free-standing (111) slab of polar orthorhombic (Pca21) HfO2 with 3 cation layers, polar axis c, with 4 × (O replaced by 2 F) on each face per 45 Å² cell / r2SCAN+rVV10 (remark: not checked against measurements; it may have no barrier to the lower form; only metastable) / CN_eff (cation layer 1 from the polarization's positive face): 6.4 / CN_eff (cation layer 2 from the polarization's positive face): 6.5 / CN_eff (cation layer 3 from the polarization's positive face): 6.5